Computed values

compound, system, functional, remark, estimated outward kinetic energy of the ejected GeH2 after a recoil of 5.64 eV [eV], estimated outward kinetic energy of the ejected GeH2 after a recoil of 5.95 eV [eV], estimated outward kinetic energy of the ejected GeH2 after a recoil of 6.484 eV [eV]
"(100) face of Si0.5Ge0.5, 2×1 reconstructed and covered with one hydrogen per dimer atom, after gaining 2.4 HF units per square nanometer", "recoil ejection of GeH2 from the surface, kick along the outward normal to the group GeH2 as a whole, which has 1 Ge-Si and 1 Ge-Ge bonds to the surface and whose Ge lies 2.98 Å below the highest atom, 1.22 nm² cell at 0 K", r²SCAN molecular dynamics, not checked against measurements, 0.05, 0.40, 0.91